First-principles data

compound & symmetry & system & functional & remark & energy relative to the R3 order with 68% unlike pairs [meV/atom] \\
\hline
platinum zinc lead oxide PtZnPb2O6 & R3 & R3 configuration, 40% heteroatomic pairs & Hartree-Fock & doubtful: it includes the strain energy of another functional's geometry & -138.0 \\